Q: What does r2SCAN ΔSCF give for an O atom (neighbours Ga at 1.81 Å (which has 2 O), Zn at 1.95 Å (4 O), Zn at 1.96 Å (4 O); 2.84 Å from the defect) at an O vacancy holding one H (charge -1; as H on metal; the missing O was bonded to 2 Ga and 1 Zn; nearest metals Ga at 1.7 Å, Ga at 1.8 Å, Zn at 3.1 Å, Zn at 3.3 Å and In at 3.4 Å) in low-density amorphous structure of InGaZnO4 at 5.24 grams per cubic centimetre (remark: not checked against measurements; a learned potential made the glass; metals trap two of the electrons, and in HSE06 such forms are almost never as stable as charge +1; without the cell's charged background, about 0.2 eV higher per unit of positive charge)?
A: The core-level O 1s binding-energy shift (relative to its element's mean in the defect-free film) is -0.37 eV.